Simulation summary

Calculations on Si-site In (site 1 of 7) in ordered Sn₀.₁₂₅Si₀.₈₇₅ in P3m1, No. 156 (1 of 28 replaced) with vdW-DF-cx yield a density of electronic states g(E) within roughly 0.4 eV on either side of the Fermi level of 0.116 states/eV per atom.
With DFT-LDA, we obtain for ThWB₄ in Cmmm, No. 65 a density of electronic states g(E) within roughly 0.4 eV on either side of the Fermi level of 0.311 states/eV per atom.
With r2SCAN meta-GGA, we obtain for Sb substituting for Te (site 2 of 4) in MoTe2 in P21/m (12.5% Sb) a density of electronic states g(E) within roughly 0.4 eV on either side of the Fermi level of 0.329 states/eV per atom.
With MS2, we obtain for Ti₂Nb₂C₃N in I4/mmm, No. 139 a density of electronic states g(E) within roughly 0.4 eV on either side of the Fermi level of 0.304 states/eV per atom.
With LAK, we obtain for As substituting for O (site 1 of 5) in Pb2TiVO6 in P4/mmm (16.7% As) a density of electronic states g(E) within roughly 0.4 eV on either side of the Fermi level of 0.203 states/eV per atom.
Calculations on Hf₃InN₄ in Pm-3m, No. 221 with TPSS yield a density of electronic states g(E) within roughly 0.4 eV on either side of the Fermi level of 0.274 states/eV per atom.
With DFT (PBEsol), we obtain for a substitutional As impurity in rhombohedral antimony (3.12% As doping) (remark: doubtful: the k-mesh, or the interpolation on it, may be too coarse) a density of electronic states g(E) within roughly 0.4 eV on either side of the Fermi level of 0.205 states/eV per atom.
With DFT (PBEsol), we obtain for LuAl₃ in P6₃/mmc, No. 194 a density of electronic states g(E) within roughly 0.4 eV on either side of the Fermi level of 0.373 states/eV per atom.
With r2SCAN meta-GGA, we obtain for a neutral Nb vacancy defect in Nb₆BiSb in Pm-3, No. 200 (32-atom simulation cell) a density of electronic states g(E) within roughly 0.4 eV on either side of the Fermi level of 0.633 states/eV per atom.
With DFT (PBE), we obtain for RuPt in P4/mmm a density of electronic states g(E) within roughly 0.4 eV on either side of the Fermi level of 1.323 states/eV per atom, an orientationally averaged unscreened plasma frequency of 8.908 eV, a Drude ħω_p (ab-plane component) of 8.665 eV, an unscreened plasma frequency along c of 9.376 eV, an orientation-averaged ρλ product of 3.751 10⁻¹⁶ Ω m² and a resistivity–mean free path product in the basal plane of 3.952 10⁻¹⁶ Ω m².
With r2SCAN meta-GGA, we obtain for cubic YSn₃ a density of electronic states g(E) within roughly 0.4 eV on either side of the Fermi level of 0.468 states/eV per atom.
Calculations on a neutral C interstitial in fcc Ir in Fm-3m (27-atom cell) with DFT (PBE) yield a density of electronic states g(E) within roughly 0.4 eV on either side of the Fermi level of 0.960 states/eV per atom.
Calculations on C-site P in Hf₃CN₂ in C2/m, No. 12 (1 of 5 replaced) with r2SCAN meta-GGA yield a density of electronic states g(E) within roughly 0.4 eV on either side of the Fermi level of 0.255 states/eV per atom.
Calculations on a neutral La interstitial in La5Bi3 in P63/mcm (32-atom cell) with DFT (PBEsol) yield a density of electronic states g(E) within roughly 0.4 eV on either side of the Fermi level of 0.933 states/eV per atom.
Calculations on Cr substituting for V (site 2 of 2) in V2TaTiC4 in P2/c (25% Cr) with r2SCAN meta-GGA yield a density of electronic states g(E) within roughly 0.4 eV on either side of the Fermi level of 0.383 states/eV per atom, a spin polarization near the Fermi level of 1.06 %, a total spin magnetic moment of the cell of 1.867 μB and a highest spin magnetic moment among all atomic sites of 1.893 μB.
Calculations on a neutral C vacancy defect (site 1 of 2) in CSi₂ in P3m1, No. 156 (24-atom simulation cell) with DFT (PBEsol) (remark: doubtful: the cells may differ in a second way, such as a distortion that only some of them made, so their differences needn't come from the stated change) yield a density of electronic states g(E) within roughly 0.4 eV on either side of the Fermi level of 0.138 states/eV per atom.
Calculations on an isolated sheet of NbW₂S₆ with GFN1-xTB (tight binding) yield a density of electronic states g(E) within roughly 0.4 eV on either side of the Fermi level of 0.521 states/eV per atom.
Calculations on Hf2TaNbN4 in P-6m2 with SCAN yield a density of electronic states g(E) within roughly 0.4 eV on either side of the Fermi level of 0.340 states/eV per atom.
Calculations on IrO₂ (iridium dioxide) in Pa-3, No. 205 with DFT (PBEsol) (remark: doubtful) yield a density of electronic states g(E) within roughly 0.4 eV on either side of the Fermi level of 0.608 states/eV per atom.
With r²SCAN+SOC, we obtain for HfZrTiN3 in Imm2 a density of electronic states g(E) within roughly 0.4 eV on either side of the Fermi level of 0.382 states/eV per atom.
With GFN1-xTB (tight binding), we obtain for Al substituting for Si (site 3 of 5) in Si5C in P-6m2 (1 in 30) a density of electronic states g(E) within roughly 0.4 eV on either side of the Fermi level of 0.142 states/eV per atom.
With DFT (PBE), we obtain for Fe₅CoPt₂Ni₂ in Pmm2, No. 25 a density of electronic states g(E) within roughly 0.4 eV on either side of the Fermi level of 0.863 states/eV per atom, a spin polarization near the Fermi level of -43.81 % and a highest spin magnetic moment among all atomic sites of 2.834 μB.
With DFT (PBEsol), we obtain for Ti₃Co₃GeSi₂ in P31m, No. 157 a density of electronic states g(E) within roughly 0.4 eV on either side of the Fermi level of 0.742 states/eV per atom.
Calculations on Se-site P (site 3 of 5) in ordered HfSe₁.₂₅Te₀.₇₅ in Cm, No. 8 (20% P doping) with PBE+D3(BJ) yield a density of electronic states g(E) within roughly 0.4 eV on either side of the Fermi level of 0.295 states/eV per atom.
With TPSS, we obtain for Nb substituting for W (3-fold site) in W2Ti2C3Si in P-3m1 (25% Nb) a density of electronic states g(E) within roughly 0.4 eV on either side of the Fermi level of 0.380 states/eV per atom.
With DFT (PBEsol), we obtain for Si-site B (next to 1 Ge and 3 Si) in SnGeSi in P3m1, No. 156 (12.5% B doping) a density of electronic states g(E) within roughly 0.4 eV on either side of the Fermi level of 0.142 states/eV per atom.
With DFT (PBE), we obtain for ZrTi₂V₂N₅ in Immm, No. 71 a density of electronic states g(E) within roughly 0.4 eV on either side of the Fermi level of 0.619 states/eV per atom.
Calculations on C14 Laves phase TiFe2 in P63/mmc with r2SCAN meta-GGA (remark: doubtful: the average over energy may be far from the value at the Fermi level itself, and can even change the other way) yield a density of electronic states g(E) within roughly 0.4 eV on either side of the Fermi level of 0.612 states/eV per atom.
Calculations on Zn₂Al₅ in C2/m, No. 12 (biaxially strained by +1.5% in the (001) plane ({311} in cubic notation)) with r2SCAN meta-GGA yield a density of electronic states g(E) within roughly 0.4 eV on either side of the Fermi level of 0.348 states/eV per atom.
With DFT (PBE), we obtain for Ge-site In in BaTiGe in P4/nmm, No. 129 (25% In-doped, under -1.6% (001) epitaxial strain) a density of electronic states g(E) within roughly 0.4 eV on either side of the Fermi level of 1.329 states/eV per atom.
Calculations on Ag substituting for Ni in CoNi3Si8 in Pm-3m (1 in 6) with DFT (PBE) yield a density of electronic states g(E) within roughly 0.4 eV on either side of the Fermi level of 0.279 states/eV per atom.
With DFT (PBEsol), we obtain for Ti₂WAl₉ in P4/mmm, No. 123 a density of electronic states g(E) within roughly 0.4 eV on either side of the Fermi level of 0.596 states/eV per atom.